Computed values

Task: estimate the RPBE result for B substituting for Si at the coincidence interface of tetragonal MoSi2(110) with Ru(0001) (one solute atom per 1.24 nm², matched at 7:19 surface cells, rotated by 4.2°, Ru strained by 1.6% and 1.3%) (remark: the same calculation in r2SCAN missed its lab check; an idealized interface, with no sites tried inside the Ru; the conductor would break within itself first).
Answer: Rice-Wang change in the work of separation per solute atom (negative if embrittling) (solute on the MoSi2 fracture surface) 0.33 eV

Q: What does r²SCAN give for Cr at the Σ9 (221)[1-10] symmetric tilt grain boundary in bcc Mo (one solute atom per 0.89 nm²) (remark: only its sign was checked against measurements)?
A: The Rice-Wang change in the work of separation per solute atom (negative if embrittling) (solute at its most stable site on either fracture surface) is 0.13 eV and the change in the work of separation per area (solute at its most stable site on either fracture surface) is 0.02 J/m².